Calculated properties

With WC, we obtain for LaMn3Si2 in P6/mmm (spins ferromagnetic) a total magnetic moment per atom of 0.86 Bohr magnetons per atom.

With PBE+SOC, we obtain for Ag2CuIn in Pmm2, No. 25 a DOS within ~0.2 eV of EF of 0.336 states/eV per atom.

Calculations on W8SiCN6 in Fmm2 (-3% uniaxial strain along [100]) with PBEsol yield a DOS within ~0.4 eV of EF of 0.419 states/eV per atom, a ΔE vs. the undeformed cell of 17.65 meV atom⁻¹ and a σ (uniaxial, tension positive) of -17.24 GPa.

Calculations on ordered Ge0.4Si0.6 in Imm2, No. 44 with PBE yield a G_VRH of 56.97 GPa and an E_VRH of 137.1 GPa.